First-principles data

Crystal	Space group	System	Method	Remark	Result
Zr2TiS6	P-3m1	P substituting for S (site 2 of 3), 1 in 24	r2SCAN+D3(BJ)	doubtful	total spin magnetic moment of the cell 0.335 Bohr magnetons; largest local magnetic moment (spin contribution) 0.085 Bohr magnetons
BaFeH8Mg2	#164	Ga(Mg) center, 1 in 6	r2SCAN+rVV10	doubtful	total spin magnetic moment of the cell 0.001 Bohr magnetons; largest local magnetic moment (spin contribution) 0.000 Bohr magnetons
BaCoSe2O8	R-3	N substituting for O (4-fold site), 1 in 24	PBEsol	-	total spin magnetic moment of the cell 10 Bohr magnetons; largest local magnetic moment (spin contribution) 2.654 Bohr magnetons
ScMo2Fe9	R-3m	neutral Fe vacancy (7-fold site), 36-atom cell	r²SCAN	doubtful: a reported test of magnetic order or of stability may not show what is said of it	total spin magnetic moment of the cell 52.69 Bohr magnetons
O3SrV	#11	Bi(V) center, 1 in 6	PBEsol	-	total spin magnetic moment of the cell 4 Bohr magnetons; largest local magnetic moment (spin contribution) 0.696 Bohr magnetons
Ag3Pt	#221	Co(Pt) center, 1 in 8	r²SCAN	-	total spin magnetic moment of the cell 1.936 Bohr magnetons; largest local magnetic moment (spin contribution) 2.045 Bohr magnetons
BaZrO3	I4/mcm	Ga substituting for Zr, 1 in 6	r²SCAN	doubtful	total spin magnetic moment of the cell 1.001 Bohr magnetons
ordered MoS1.5Se0.5	#160	I(Se) center (site 1 of 2), 1 in 6	TASK	doubtful: the moment doesn't fit the electron count, so bands are partly filled on this k-mesh	total spin magnetic moment of the cell 0.615 Bohr magnetons; largest local magnetic moment (spin contribution) 0.133 Bohr magnetons